First-principles data

Q: What does r2SCAN, by a search for non-collinear orders give for trigonal MnTiN2 (space group P3m1, no. 156)?
A: The M_tot (noncollinear) is 0.00 μB per formula unit.

Q: What does r2SCAN, by a search for non-collinear orders give for hexagonal TlMnRhSe3 (space group P63mc, no. 186)?
A: The M_tot (noncollinear) is 0.00 μB per formula unit.

Q: What does r2SCAN, by a search for non-collinear orders give for hexagonal FeReN2 (space group P-6m2, no. 187)?
A: The M_tot (noncollinear) is 3.18 μB per formula unit.

Q: What does r2SCAN, by a search for non-collinear orders give for tetragonal GdNi2B2C (space group I4/mmm, no. 139)?
A: The M_tot (noncollinear) is 7.28 μB per formula unit.